Task: estimate the DFT-HSE06 result for GdBeAlO4 in Pnma.
Answer: calculated E_gap 6.21 eV